{"compound": "amorphous In-Ga-Zn oxide (In:Ga:Zn = 1:1:2)", "system": "Ga atom (bonded to 4 O; 3.70 Å from the defect) at an O vacancy (charge 0; the missing O was bonded to 2 In and 1 Ga; nearest metals Ga at 1.5 Å, In at 1.7 Å, In at 2.2 Å, Ga at 3.3 Å and Ga at 3.5 Å)", "method": "HSE06 on r²SCAN geometries", "remark": "such values missed their lab check; a learned potential made the glass", "quadrupole coupling C_Q of ⁷¹Ga [MHz]": -14.5}
{"compound": "amorphous Ga-Zn-O with Ga:Zn = 2:1", "system": "Ga atom (bonded to 4 O; to 5 O without the defect; 2.42 Å from the defect) at an O vacancy (charge 0; the missing O was bonded to 2 Ga and 1 Zn; nearest metals Zn at 1.6 Å, Ga at 1.7 Å, Ga at 2.4 Å, Ga at 3.1 Å and Ga at 3.2 Å)", "method": "LAK on r²SCAN geometries", "remark": "such values missed their lab check; a learned potential made the glass", "quadrupole coupling C_Q of ⁷¹Ga [MHz]": 6.4}
{"compound": "amorphous In-Ga oxide (In:Ga = 1:2)", "system": "Ga atom (bonded to 5 O; 3.54 Å from the defect) at an O vacancy (charge 0; the missing O was bonded to 3 Ga; nearest metals Ga at 1.6 Å, Ga at 1.7 Å, Ga at 2.3 Å, Ga at 2.9 Å and Ga at 3.1 Å)", "method": "HSE06 on r²SCAN geometries", "remark": "such values missed their lab check; a learned potential made the glass", "quadrupole coupling C_Q of ⁷¹Ga [MHz]": 14.1}
{"compound": "In-Ga-Zn oxide (amorphous, 2:1:3 metal atomic ratio)", "system": "Ga atom (bonded to 4 O; 3.85 Å from the defect) at an O vacancy (charge 0; the missing O was bonded to 2 In and 1 Zn; nearest metals In at 2.0 Å, Zn at 2.3 Å, In at 2.6 Å, Zn at 2.6 Å and In at 3.0 Å)", "method": "HSE06 on r²SCAN geometries", "remark": "such values missed their lab check; a learned potential made the glass; it may ionize in a larger cell", "quadrupole coupling C_Q of ⁷¹Ga [MHz]": 18.3}
{"compound": "amorphous In-Ga-O with In:Ga = 1:5", "system": "Ga atom (bonded to 4 O and 1 H; to 4 O without the defect; 1.76 Å from the defect) at interstitial H (charge -1; as H on metal; nearest metals Ga at 1.7 Å, Ga at 1.8 Å, Ga at 2.7 Å, Ga at 3.2 Å and Ga at 3.2 Å)", "method": "LAK on r²SCAN geometries", "remark": "such values missed their lab check; a learned potential made the glass; usually not the lowest form at this charge", "quadrupole coupling C_Q of ⁷¹Ga [MHz]": 19.1}
{"compound": "In-Ga-Zn oxide (amorphous, 1:4:1 metal atomic ratio)", "system": "Ga atom (bonded to 4 O at 1.81 to 1.89 Å) (the lower in coupling of 2 such), sample 8, generated by quenching, no defect introduced", "method": "r²SCAN with semicore states", "remark": "such values missed their lab check; a learned potential made the glass", "quadrupole coupling C_Q of ⁷¹Ga [MHz]": -24.4}
{"compound": "In-Ga-Zn oxide (amorphous, 3:2:1 metal atomic ratio)", "system": "Ga atom (bonded to 4 O; 2.49 Å from the defect) at an O vacancy holding two H (charge +2; as one H on metal and a hydroxyl; the missing O was bonded to 3 In and 1 Ga; nearest metals In at 2.1 Å, In at 2.2 Å, Ga at 2.4 Å, In at 2.4 Å and Ga at 3.7 Å)", "method": "r2SCAN", "remark": "such values missed their lab check; a learned potential made the glass", "quadrupole coupling C_Q of ⁷¹Ga [MHz]": 20.8, "field-gradient asymmetry η": 0.49}
{"compound": "am-Ga2O3", "system": "Ga atom (bonded to 4 O; 3.08 Å from the defect) at an O vacancy holding one H (charge -1; as H on metal; the missing O was bonded to 3 Ga; nearest metals Ga at 1.4 Å, Ga at 1.5 Å, Ga at 2.6 Å, Ga at 2.8 Å and Ga at 3.4 Å)", "method": "r2SCAN", "remark": "such values missed their lab check; a learned potential made the glass; the structure isn't a minimum in HSE06; metals trap two of the electrons", "quadrupole coupling C_Q of ⁷¹Ga [MHz]": 29.3, "field-gradient asymmetry η": 0.39}
{"compound": "reduced-density amorphous InGaZnO4 (ρ = 5.53 g cm⁻³)", "system": "Ga atom (bonded to 5 O; 2.89 Å from the defect) at interstitial H (charge +1; as a hydroxyl; nearest metals In at 2.5 Å, In at 2.6 Å, Ga at 2.9 Å, In at 3.2 Å and In at 3.5 Å)", "method": "LAK on r²SCAN geometries", "remark": "such values missed their lab check; a learned potential made the glass", "quadrupole coupling C_Q of ⁷¹Ga [MHz]": 5.6}
{"compound": "amorphous In-Ga-Zn oxide (In:Ga:Zn = 1:2:1)", "system": "Ga atom (bonded to 6 O; to 5 O without the defect; 3.85 Å from the defect) at interstitial H (charge -1; as H on metal; nearest metals Ga at 1.6 Å, Zn at 2.1 Å, In at 2.8 Å, Zn at 3.0 Å and Zn at 3.2 Å)", "method": "r2SCAN", "remark": "such values missed their lab check; a learned potential made the glass; usually not the lowest form at this charge", "quadrupole coupling C_Q of ⁷¹Ga [MHz]": -12.0, "field-gradient asymmetry η": 0.68}
{"compound": "amorphous In-Ga-O with In:Ga = 2:1", "system": "Ga atom (bonded to 4 O; 3.48 Å from the defect) at interstitial H (charge -1; as H on metal; nearest metals Ga at 1.6 Å, In at 2.5 Å, In at 2.8 Å, In at 3.0 Å and Ga at 3.2 Å)", "method": "HSE06 on r²SCAN geometries", "remark": "such values missed their lab check; a learned potential made the glass; usually not the lowest form at this charge", "quadrupole coupling C_Q of ⁷¹Ga [MHz]": -21.8}
{"compound": "amorphous Ga-Zn oxide (Ga:Zn = 5:1)", "system": "Ga atom (bonded to 4 O; 3.82 Å from the defect) at an O vacancy holding two H (charge +2; as one H on metal and a hydroxyl; the missing O was bonded to 3 Ga; nearest metals Ga at 1.8 Å, Ga at 1.8 Å, Ga at 2.5 Å, Ga at 3.3 Å and Ga at 3.4 Å)", "method": "LAK on r²SCAN geometries", "remark": "such values missed their lab check; a learned potential made the glass", "quadrupole coupling C_Q of ⁷¹Ga [MHz]": -20.9}
{"compound": "In-Ga-Zn oxide (amorphous, 1:3:6 metal atomic ratio)", "system": "Ga atom (bonded to 5 O at 1.83 to 2.20 Å), sample 5, generated by quenching, no defect introduced", "method": "LAK on r²SCAN geometries", "remark": "such values missed their lab check; a learned potential made the glass", "quadrupole coupling C_Q of ⁷¹Ga [MHz]": 28.2}
{"compound": "In-Ga-Zn oxide (amorphous, 1:3:2 metal atomic ratio)", "system": "Ga atom (bonded to 4 O; 2.74 Å from the defect) at an O vacancy (charge +2; the missing O was bonded to 2 Ga; nearest metals Ga at 1.6 Å, Ga at 2.7 Å, Zn at 2.8 Å, Ga at 3.1 Å and In at 3.5 Å)", "method": "HSE06 on r²SCAN geometries", "remark": "such values missed their lab check; a learned potential made the glass; includes a lasting rearrangement of the glass", "quadrupole coupling C_Q of ⁷¹Ga [MHz]": -8.2}
{"compound": "amorphous Ga-Zn-O with Ga:Zn = 1:1", "system": "Ga atom (bonded to 4 O; 3.20 Å from the defect) at an O vacancy with one H 2.8 Å away (charge -1; as H on metal; the missing O was bonded to 2 Ga and 1 Zn; the metals nearest to the vacant site are Ga at 1.5 Å, Zn at 1.9 Å, Ga at 2.1 Å, Zn at 3.3 Å and Ga at 3.4 Å)", "method": "r2SCAN", "remark": "such values missed their lab check; a learned potential made the glass; metals trap two of the electrons", "quadrupole coupling C_Q of ⁷¹Ga [MHz]": -18.3, "field-gradient asymmetry η": 0.23}
{"compound": "In-Ga-Zn oxide (amorphous, 2:3:1 metal atomic ratio)", "system": "Ga atom (bonded to 4 O; to 5 O without the defect; 2.36 Å from the defect) at an O vacancy (charge 0; the missing O was bonded to 2 In and 2 Ga; nearest metals In at 1.9 Å, Ga at 1.9 Å, Ga at 2.4 Å, In at 2.4 Å and In at 3.6 Å)", "method": "HSE06 on r²SCAN geometries", "remark": "such values missed their lab check; a learned potential made the glass", "quadrupole coupling C_Q of ⁷¹Ga [MHz]": 14.2}
{"compound": "amorphous Ga-Zn-O with Ga:Zn = 1:5", "system": "Ga atom (bonded to 4 O at 1.81 to 1.88 Å) (the lower in coupling of 2 such), sample 5, generated by quenching, no defect introduced", "method": "r²SCAN with semicore states", "remark": "such values missed their lab check; a learned potential made the glass", "quadrupole coupling C_Q of ⁷¹Ga [MHz]": -13.7}
{"compound": "amorphous Ga-Zn-O with Ga:Zn = 1:2", "system": "Ga atom (bonded to 4 O; 3.26 Å from the defect) at interstitial H (charge -1; as H on metal; nearest metals Zn at 1.6 Å, Zn at 1.7 Å, Zn at 2.9 Å, Zn at 3.1 Å and Ga at 3.2 Å)", "method": "HSE06 on r²SCAN geometries", "remark": "such values missed their lab check; a learned potential made the glass; usually not the lowest form at this charge", "quadrupole coupling C_Q of ⁷¹Ga [MHz]": -18.5}
{"compound": "amorphous In-Ga-O with In:Ga = 3:1", "system": "Ga atom (bonded to 6 O at 1.90 to 2.16 Å), sample 6, generated by quenching, no defect introduced", "method": "r²SCAN with semicore states", "remark": "such values missed their lab check; a learned potential made the glass", "quadrupole coupling C_Q of ⁷¹Ga [MHz]": 13.4}